First-principles data

Calculations on Y3BiAl2O9 (space group P21/c) with r2SCAN meta-GGA yield a net moment of 0.00 μB per atom.

Calculations on Li4PbBi3 (space group I4/mmm) with DFT (PBEsol) yield a net moment of 0.00 μB per atom.

With r2SCAN+rVV10, we obtain for TlBi (space group I41/amd) a net moment of 0.00 μB per atom.

With r2SCAN meta-GGA, we obtain for Hf6Al7 (space group R-3m) a net moment of 0.00 μB per atom.